Calculated properties

With DFT (r2SCAN), we obtain for the (0 0 1) face of SrMg2Pd in Cmcm, No. 63 (terminated by Mg over SrPd) a γ_surf of 0.75 J m⁻².
Calculations on the (0001) face of Ni3Pd2 in R-3m, No. 166 (terminated by Pd over Ni) with DFT (r2SCAN) yield a γ_surf of 1.22 J m⁻².